Simulation summary

Within CCSD(T)//ωB97X-D3(BJ), gaseous Si(iPr)F3 (name: trifluoro(isopropyl)silane) (remark: not checked against measurements; the ion is at best metastable) is found to have an anion vertical detachment energy of 1.59 eV. Within PBE0-D3(BJ)//ωB97X-D3(BJ), gaseous ZrF(NH2) (name: amidofluorozirconium) (remark: not checked against measurements) is found to have an anion vertical detachment energy of 0.70 eV.